First-principles data

## AlCoCu (space group I4mm, #107)
DFT (PBEsol) results
elastic constant C13: 152.9 GPa
elastic constant C33: 207.9 GPa
elastic constant C44: 132.7 GPa
Drude plasma energy (mean over directions): 4.459 eV
Drude plasma energy (in the basal plane): 4.281 eV
Drude plasma energy (along c): 4.795 eV

## La2SbSe (space group R-3m)
DFT (PBEsol) results
elastic constant C13: 52.84 GPa
elastic constant C33: 89.17 GPa
elastic constant C44: 56.46 GPa
Drude plasma energy (mean over directions): 3.688 eV
Drude plasma energy (in the basal plane): 3.561 eV
Drude plasma energy (along c): 3.929 eV

## InGaTe (space group P3m1)
hybrid DFT (HSE06) results
elastic constant C13: 24.36 GPa
elastic constant C33: 39.07 GPa
elastic constant C44: 26.82 GPa
Poisson's ratio (Hill average): 0.232
longitudinal speed of sound in a polycrystal: 2.839 km/s
transverse speed of sound in a polycrystal: 1.678 km/s

## AlSc2Zn (space group P4/mmm, #123)
hybrid DFT (HSE06) results
elastic constant C13: 65.97 GPa
elastic constant C33: 111.5 GPa
elastic constant C44: 91.22 GPa
Poisson's ratio (Hill average): 0.227
longitudinal speed of sound in a polycrystal: 6.179 km/s
transverse speed of sound in a polycrystal: 3.670 km/s

## Cu3ORbSe (space group P3m1, #156)
DFT (PBEsol) results
elastic constant C13: 13.29 GPa
elastic constant C33: 19.86 GPa
elastic constant C44: 7.75 GPa
Poisson's ratio (Hill average): 0.324
longitudinal speed of sound in a polycrystal: 2.571 km/s
transverse speed of sound in a polycrystal: 1.310 km/s

## HfS2Sn (space group R-3m, #166)
DFT (PBEsol) results
elastic constant C13: 20.83 GPa
elastic constant C33: 156.2 GPa
elastic constant C44: 4.98 GPa
Drude plasma energy (mean over directions): 5.425 eV
Drude plasma energy (in the basal plane): 5.987 eV
Drude plasma energy (along c): 4.072 eV

## Al3InN2P2 (space group P3m1, #156)
hybrid DFT (HSE06) results
elastic constant C13: 69.11 GPa
elastic constant C33: 246.1 GPa
elastic constant C44: 48.49 GPa
Poisson's ratio (Hill average): 0.292
Vickers hardness (empirical estimate): 8.525 GPa
longitudinal speed of sound in a polycrystal: 7.302 km/s

## BaN2Ta (space group R-3m, #166)
optB88-vdW results
elastic constant C13: 87.22 GPa
elastic constant C33: 291.3 GPa
elastic constant C44: 103.8 GPa
Poisson's ratio (Hill average): 0.227
longitudinal speed of sound in a polycrystal: 5.647 km/s
transverse speed of sound in a polycrystal: 3.358 km/s

## AcBrMgSi (space group R-3m, #166)
rVV10 results
elastic constant C13: 19.32 GPa
elastic constant C33: 35.57 GPa
elastic constant C44: 17.58 GPa
Poisson's ratio (Hill average): 0.237

## Cs2K2P2Zn (space group R-3m, #166)
SOGGA results
elastic constant C13: 5.13 GPa
elastic constant C33: 40.21 GPa
elastic constant C44: 5.68 GPa
Poisson's ratio (Hill average): 0.278
longitudinal speed of sound in a polycrystal: 2.933 km/s
transverse speed of sound in a polycrystal: 1.625 km/s

## NbPt (space group P4/mmm, #123)
HISS results
elastic constant C13: 159.6 GPa
elastic constant C33: 497.8 GPa
elastic constant C44: 175.0 GPa
Poisson's ratio (Hill average): 0.269
longitudinal speed of sound in a polycrystal: 5.534 km/s
transverse speed of sound in a polycrystal: 3.112 km/s

## LiSbSr (space group P4/nmm, #129)
GAM results
elastic constant C13: 17.34 GPa
elastic constant C33: 42.46 GPa
elastic constant C44: 22.71 GPa
Poisson's ratio (Hill average): 0.197
longitudinal speed of sound in a polycrystal: 3.736 km/s
transverse speed of sound in a polycrystal: 2.294 km/s

## S3SiZn (space group R-3, #148)
DFT (LDA) results
remark: doubtful: it relaxed to a cell whose proportions differ from the given one's by over 8%
elastic constant C13: 46.84 GPa
elastic constant C33: 150.2 GPa
elastic constant C44: 12.49 GPa
Poisson's ratio (Hill average): 0.374

## CdCl6RbTl (space group P312, #149)
DFT (LDA) results
remark: doubtful: it relaxed to a cell whose proportions differ from the given one's by over 8%
elastic constant C13: 13.84 GPa
elastic constant C33: 11.57 GPa
elastic constant C44: 8.03 GPa
Poisson's ratio (Hill average): 0.343
longitudinal speed of sound in a polycrystal: 2.527 km/s
transverse speed of sound in a polycrystal: 1.236 km/s

## Ba4OSe3 (space group R-3m, #166)
DFT (PBEsol) results
elastic constant C13: 32.50 GPa
elastic constant C33: 69.40 GPa
elastic constant C44: 31.54 GPa
Poisson's ratio (Hill average): 0.338
longitudinal speed of sound in a polycrystal: 3.500 km/s
transverse speed of sound in a polycrystal: 1.731 km/s

## C7Ge3Si4 (space group R3m, #160)
hybrid DFT (HSE06) results
elastic constant C13: 58.97 GPa
elastic constant C33: 531.2 GPa
elastic constant C44: 158.6 GPa
Poisson's ratio (Hill average): 0.170
Vickers hardness (empirical estimate): 27.68 GPa
longitudinal speed of sound in a polycrystal: 10.14 km/s

## MoPdTi2 (space group P4/mmm, #123)
DFT (PBEsol) results
elastic constant C13: 117.5 GPa
elastic constant C33: 297.2 GPa
elastic constant C44: 41.32 GPa
Drude plasma energy (mean over directions): 4.243 eV
Drude plasma energy (in the basal plane): 4.472 eV
Drude plasma energy (along c): 3.745 eV

## RuAu (space group P4/nmm)
DFT (PBEsol) results
elastic constant C13: 169.6 GPa
elastic constant C33: 278.4 GPa
elastic constant C44: 64.89 GPa
Poisson's ratio (Hill average): 0.340
longitudinal speed of sound in a polycrystal: 4.496 km/s
transverse speed of sound in a polycrystal: 2.212 km/s

## GaLaNi2 (space group R-3m, #166)
DFT (PBEsol) results
elastic constant C13: 58.85 GPa
elastic constant C33: 127.8 GPa
elastic constant C44: 21.40 GPa
Drude plasma energy (mean over directions): 4.770 eV
Drude plasma energy (in the basal plane): 5.234 eV
Drude plasma energy (along c): 3.672 eV

## S2SeTeZn4 (space group I-4, #82)
DFT (PBEsol) results
elastic constant C13: 54.41 GPa
elastic constant C33: 91.01 GPa
elastic constant C44: 41.65 GPa
Poisson's ratio (Hill average): 0.304
longitudinal speed of sound in a polycrystal: 4.602 km/s
transverse speed of sound in a polycrystal: 2.442 km/s

## AuPt2Ru (space group P4/mmm, #123)
DFT (PBEsol) results
elastic constant C13: 205.0 GPa
elastic constant C33: 322.5 GPa
elastic constant C44: 77.32 GPa
Drude plasma energy (mean over directions): 6.183 eV
Drude plasma energy (in the basal plane): 6.600 eV
Drude plasma energy (along c): 5.252 eV

## GeSi4C4Sn (space group I-4)
vdW-DF2 results
elastic constant C13: 72.80 GPa
elastic constant C33: 247.8 GPa
elastic constant C44: 144.5 GPa
Poisson's ratio (Hill average): 0.153
Vickers hardness (empirical estimate): 17.71 GPa
longitudinal speed of sound in a polycrystal: 8.294 km/s

## Ir2MgMo (space group P4/mmm, #123)
DFT (PBEsol) results
elastic constant C13: 156.2 GPa
elastic constant C33: 254.9 GPa
elastic constant C44: 149.7 GPa
Poisson's ratio (Hill average): 0.257
longitudinal speed of sound in a polycrystal: 5.124 km/s
transverse speed of sound in a polycrystal: 2.930 km/s

## Li2Sr2PBi (space group P-6m2)
DFT (PBEsol) results
elastic constant C13: 20.59 GPa
elastic constant C33: 55.59 GPa
elastic constant C44: 31.68 GPa
Poisson's ratio (Hill average): 0.192
longitudinal speed of sound in a polycrystal: 4.066 km/s
transverse speed of sound in a polycrystal: 2.511 km/s